First-principles data

orthorhombic GeSiW in Cmcm (+1% (010) biaxial strain) was studied in PBE, where its volume per atom equals 14.8 Å^3/atom. Within MACE-MPA-0 (machine-learned potential), In2AlN3 in P63mc is found to have a ΔEf of -0.37 eV/atom.